Calculated properties

| Crystal | Symmetry | Case | Theory | Result |
|---|---|---|---|---|
| ScAlO3 | R3c, No. 161 | - | DFT (PBE) | calculated widest band gap in the vicinity of the Fermi level 4.671 eV; calculated energy gap between occupied and unoccupied states 4.671 eV |
| B3PAs2 | Imm2 | Se substituting for As, 1 in 10 | DFT (PBEsol) | calculated widest band gap in the vicinity of the Fermi level 0.959 eV; calculated energy gap between occupied and unoccupied states 0.000 eV |
| Y3Al2InN6 | P31m, No. 157 | O on the N site (next to 1 In and 3 Y), dopant: O, 16.7% | PBE0 | calculated widest band gap in the vicinity of the Fermi level 0.879 eV; calculated energy gap between occupied and unoccupied states 0.000 eV; M_tot per cell 0.920 μB; maximum atom-resolved spin moment 0.167 μB |
| ordered Sc0.5Al0.5N | R3m, No. 160 | Si on the N site (next to 3 Al and 1 Sc), site fraction 1/14 | DFT (PBE) | calculated widest band gap in the vicinity of the Fermi level 1.063 eV; calculated energy gap between occupied and unoccupied states 0.529 eV |